r²SCAN+D3(BJ) run on Nb2SiSSe (space group P3m1) finished: DOS within ~0.4 eV of EF = 0.398 states/eV per atom
LDA run on Co14 Fe1 Ge1 (space group No. 123), neutral interstitial oxygen, 32 atoms/cell finished: DOS within ~0.4 eV of EF = 1.382 states/eV per atom, spin polarization P close to the Fermi level = -22.46 %, net μ_spin per cell = 42.31 μ_B, maximum site-projected spin moment = 2.346 μ_B
HSE06 run on Cu4 Hf1 Ir1 (space group No. 216), palladium-for-iridium substitution, 1 in every 4 substituted finished: DOS within ~0.4 eV of EF = 0.454 states/eV per atom
HSEsol run on Ba1 Ir1 Rh1 Sn2 (space group No. 129), silver-for-rhodium substitution, 10% Ag doping finished: DOS within ~0.4 eV of EF = 0.520 states/eV per atom
HSE06 run on La2ScPt4Al3 (space group C222), Ge substituting for Al (4-fold site), 1 in 9 finished: DOS within ~0.4 eV of EF = 0.523 states/eV per atom
r²SCAN+rVV10 run on Pd5 Si1 Sn1 (space group No. 123), neutral silicon vacancy, 28 atoms/cell finished: DOS within ~0.4 eV of EF = 0.370 states/eV per atom
LDA run on YNi2Zn4 (space group P42/mnm) finished: DOS within ~0.4 eV of EF = 0.435 states/eV per atom
PBEsol run on Cu4 Si4 Y1 Zr1 (space group No. 123) finished: DOS within ~0.4 eV of EF = 0.220 states/eV per atom, VRH shear modulus G = 80.52 GPa, polycrystalline Young's modulus (Hill) = 203.4 GPa, elastic stiffness c11 = 235.3 GPa, elastic stiffness c12 = 71.89 GPa, elastic stiffness c13 = 109.3 GPa
r²SCAN+rVV10 run on Al1 Nb2 V3 (space group No. 166), neutral aluminum-on-niobium antisite, 24 atoms/cell finished: DOS within ~0.4 eV of EF = 0.966 states/eV per atom
rMS-RPBEl run on Ag1 Cr2 S4 (space group No. 141), zinc-for-silver substitution, 1 in every 4 substituted finished: DOS within ~0.4 eV of EF = 0.339 states/eV per atom, spin polarization P close to the Fermi level = 68.79 %, net μ_spin per cell = 21.23 μ_B, maximum site-projected spin moment = 2.888 μ_B
r2SCAN run on Fe3Ir3Co8 (space group Cmmm) finished: DOS within ~0.4 eV of EF = 0.733 states/eV per atom, spin polarization P close to the Fermi level = -47.02 %, maximum site-projected spin moment = 3.124 μ_B, E_mix (ref. Ir3Co4 and Fe3Co4, both I4/mmm) = -63.89 meV per atom
HSE06 run on Ta3 W5 (space group No. 229), vanadium-for-tantalum substitution, 1 in every 12 substituted finished: DOS within ~0.4 eV of EF = 0.476 states/eV per atom